{"compound": "KNaTeBr4Cl2", "space_group": "C2", "method": "DFT-LDA", "remark": "doubtful: it includes the strain energy of another functional's geometry", "mixing enthalpy with respect to P312 KNaTeBr6 and P312 KNaTeCl6 [meV per atom]": -1.031}